Computed values

Formula & Symmetry & Theory & Result \\
\hline
orthorhombic Mg$_{30}$MnFeO$_{32}$ & #47 & r2SCAN+U & isochoric specific heat at 298 K 0.876 J/(g K) \\
tetragonal BeGeP$_2$ & #122 & r2SCAN meta-GGA & hole Frohlich coupling 0.129; hole polaron binding 6.4 meV; hole polaron mass 0.38 m_e; mean longitudinal polar phonon 49 meV \\